DFT results

Crystal	System	Functional	Remark	Site fraction with stable q = +2 [%]	Site fraction with stable q = 0 [%]
O-vacancy defect in a-In-Ga-Zn-O of metal composition In:Ga:Zn = 5:1:6 (atomic)	over 26 sampled electron-trap-capable sites, EC − EF = 0 eV	HSE06 (relaxed in HSE06)	a learned potential made the glass; not checked against measurements	69	31